Simulation summary

When Ca5P8 [C2/m] is calculated with r²SCAN, the mean longitudinal polar phonon is 34 meV. When KAuCl4 (potassium gold(III) chloride) [P21/c] is calculated with r2SCAN with spin–orbit coupling (remark: The undoped crystal's own electrons and holes change the coefficient by 10 μV/K or more up to 10¹⁸ per cm³ at 900 K, and the second set's often at heavier doping and lower temperature too. Those values hang on the gap, and on giving electrons and holes the same relaxation time. r2SCAN usually makes a gap too narrow. HSE06 gives these bands a gap of 2.59 eV; The holes are so heavy that they may hop rather than move in bands, which the calculation assumes), the undoped conductivity over relaxation time (best conducting, 900 K) is 0.00057 ×10¹⁸ per Ω m s, the undoped conductivity over relaxation time (second, 900 K) is 0.00046 ×10¹⁸ per Ω m s and the undoped conductivity over relaxation time (third, 900 K) is 0.00029 ×10¹⁸ per Ω m s. We ran r2SCAN+rVV10 on RbLuSe2 [R-3m] and found that its rms displacement at 298 K (Rb, c) is 0.112 Å, its rms displacement at 298 K (Rb, perpendicular to c) is 0.131 Å, its rms displacement at 298 K (Lu, c) is 0.096 Å, its rms displacement at 298 K (Lu, perpendicular to c) is 0.088 Å, its rms displacement at 298 K (Se, c) is 0.093 Å and its rms displacement at 298 K (Se, perpendicular to c) is 0.093 Å. When CaMnSb2 [P4/nmm] is calculated with PBEsol, the plasma energy (carriers by spin, each) is 3.0 eV, the states at Fermi level (carriers by spin, each) is 0.10 per eV per atom, the electron phonon coupling lambda (carriers by spin, each) is 0.33 and the transport electron phonon coupling (carriers by spin, each) is 0.57. We ran r2SCAN+rVV10 and r2SCAN on Ba2SrCaTe4 [P2/m] and found that its strongest infrared line is 125 cm-1, its strongest infrared line's intensity is 274 km/mol, its total infrared intensity is 1432 km/mol and its highest polar longitudinal frequency is 185 cm-1. We ran r²SCAN on La4Si2O7Se3 [I41/amd] and found that its strongest infrared line is 937 cm-1, its strongest infrared line's intensity is 2767 km/mol, its total infrared intensity is 12328 km/mol and its highest polar longitudinal frequency is 999 cm-1. When CuBSeS [Cc] is calculated with r²SCAN, the refractive indices for light polarised (at θ = 32° from z and φ = 180° from x) is 2.830, the refractive indices for light polarised (along b) is 2.902 and the refractive indices for light polarised (at θ = 58° from z and φ = 0° from x) is 2.940. We ran r²SCAN on Li4SrP2 [R-3m] and found that its highest phonon frequency is 477 cm-1, its highest longitudinal phonon frequency at gamma is 475 cm-1, its mean phonon frequency is 271 cm-1, its Debye temperature of the mean phonon frequency is 520 K, its widest phonon gap is 6 cm-1 and its zero point energy is 50.4 meV/atom. When BaAg2GeSe2S2 [C2] is calculated with r2SCAN+rVV10 and r2SCAN, the strongest infrared line is 379 cm-1, the strongest infrared line's intensity is 353 km/mol, the total infrared intensity is 1602 km/mol and the highest polar longitudinal frequency is 398 cm-1. We ran r²SCAN on CdSb2O6 [P-31m] (for T = 300 K) and found that its frequency below which heat is carried in 100 nm grains (50%) is 87 cm-1 and its frequency below which heat is carried in 100 nm grains (90%) is 308 cm-1. When Sr2LaFe3O9 [P-3m1] is calculated with r2SCAN+U, the net moment is 0.00 μB/atom. When Mg6MnSe8 [Fm-3m] is calculated with r²SCAN, the rms displacement along one axis at 0 K (Mg) is 0.061 Å, the rms displacement along one axis at 0 K (Mn) is 0.043 Å and the rms displacement along one axis at 0 K (Se) is 0.042 Å. When Ni2MnSnO6 [R3] is calculated with r2SCAN+U, the mean on site force constant (Ni) is 217 N/m, the mean on site force constant (Mn) is 405 N/m, the mean on site force constant (Sn) is 391 N/m and the mean on site force constant (O) is 221 N/m. We ran r2SCAN+rVV10 on SrBiCuSe3 [P21/m] (at 300 K) and found that its frequency below which heat is carried (50%) is 28 cm-1 and its frequency below which heat is carried (90%) is 87 cm-1. We ran r²SCAN on Bi2O2Se [I4/mmm] and found that its rms displacement along one axis at 0 K (Bi) is 0.035 Å, its rms displacement along one axis at 0 K (O) is 0.057 Å and its rms displacement along one axis at 0 K (Se) is 0.051 Å. We ran r2SCAN+U on Ca2YWO6 [P21/c] (remark: without LO-TO splitting) and found that its top optical phonon is 785 cm-1. We ran r2SCAN with spin–orbit coupling on NbNiAs [Pnma] (remark: The undoped crystal's own electrons and holes change the coefficient by 10 μV/K or more up to 10²¹ per cm³ at 300 K, up to 10²¹ at 600 K and up to 10²¹ at 900 K, and the second set's often at heavier doping and lower temperature too. Those values, of which some even have their sign reversed, hang on the overlap, and on giving electrons and holes the same relaxation time. r2SCAN can close a real gap. HSE06 gives these bands no gap) and found that its undoped Seebeck coefficient (c, 300 K) is 28 μV/K, its undoped Seebeck coefficient (c, 600 K) is 23 μV/K and its undoped Seebeck coefficient (c, 900 K) is 16 μV/K. When CaPdIrO6 [P-31c] is calculated with r²SCAN (remark: without LO-TO splitting), the top optical phonon is 701 cm-1. We ran r2SCAN with spin–orbit coupling on conduction-band electrons in Heusler YPd2Sb (remark: The undoped crystal's own electrons and holes change the coefficient by 10 μV/K or more up to 10²¹ per cm³ at 300 K, up to 10²¹ at 600 K and up to 10²¹ at 900 K, and the second set's often at heavier doping and lower temperature too. Those values hang on the overlap, and on giving electrons and holes the same relaxation time. HSE06 gives these bands no gap) and found that its Seebeck coefficient at 900 K (doping 1e+18 per cm³) is -15 μV/K, its Seebeck coefficient at 900 K (doping 1e+19 per cm³) is -15 μV/K, its Seebeck coefficient at 900 K (doping 1e+20 per cm³) is -15 μV/K and its Seebeck coefficient at 900 K (doping 1e+21 per cm³) is -14 μV/K. We ran r²SCAN on Bi2MgTiO6 [P1] and found that its mean on site force constant (Bi) is 201 N/m, its mean on site force constant (Mg) is 192 N/m, its mean on site force constant (Ti) is 440 N/m and its mean on site force constant (O) is 183 N/m. When Zr6N5 [C2/m] is calculated with r²SCAN, the volume is 13.2 Å³/atom. When GeTaF7 [P21] is calculated with r2SCAN and r2SCAN+rVV10 (remark: signs depend on the cell's orientation), the ions' part of the Pockels coefficient (r22) is 6.91 pm/V, the ions' part of the Pockels coefficient (r32) is -3.60 pm/V, the ions' part of the Pockels coefficient (r12) is -2.01 pm/V, the ions' part of the Pockels coefficient (r63) is -1.20 pm/V, the ions' part of the Pockels coefficient (r61) is -1.31 pm/V and the ions' part of the Pockels coefficient (r52) is -0.96 pm/V. We ran r2SCAN with spin–orbit coupling on electrons in GeSiO4 [P3121] and found that its Seebeck coefficient at 900 K (doping 1e+18 per cm³) is -544 μV/K, its Seebeck coefficient at 900 K (doping 1e+19 per cm³) is -348 μV/K and its Seebeck coefficient at 900 K (doping 1e+20 per cm³) is -164 μV/K. When Fe2CoAl [Immm] is calculated with PBEsol, the electron phonon coupling lambda (carriers by spin, minority) is 0.26 and the transport electron phonon coupling (carriers by spin, minority) is 0.28.